Si(100)-(2×1) fully covered by NH2–Si–Si–H dimers, all oriented the same way within the row, etch step (*Si)2(*SiH)Si(NH2) + H2O(g) → (*Si)2Si(NH2)(OH) + *SiH2 (H2O breaking the Si-Si dimer bond), 1.18 nm² cell by r2SCAN+rVV10 (remark: not checked against measurements) → adsorption energy ΔE_ads of the unreacted species (more negative = more strongly bound) -0.55 eV, E_rxn (product minus isolated reactants) -1.05 eV